Simulation summary

Within M05-2X, SnPtS4 (space group C2/m) is found to have a computed band gap E_g of 4.0 eV.

Within HSE06+D3, C2H6Cl5SeTa (space group Cmc21) (at 2 GPa) is found to have a computed band gap E_g of 3.2 eV.

CaAuGa6 (space group P4/mmm, no. 123) (at 5 GPa) was studied in PBEsol, where its computed band gap E_g equals 0.0 eV.

ordered Y2S0.5Te2.5 (space group C2/m, no. 12) was studied in r2SCAN-L, where its computed band gap E_g equals 0.0 eV.